{"formula": "BiSb3Te6", "sg": "Cm", "case": "sheet, 2 ML", "xc": "DFT (LDA)", "electron affinity [eV]": 4.58}